Sr5CaMg4 in P4/mmm / r²SCAN / bulk modulus 19 GPa
tetragonal YPt$_{9}$Sb$_{2}$ in P4/mmm / r²SCAN / bulk modulus 201 GPa